{"compound": "hexagonal CrN₂", "space_group": "P6₃/mmc, no. 194", "system": "(112̄3) slab, without spin polarization", "method": "r²SCAN", "surface energy [J/m²]": 2.9}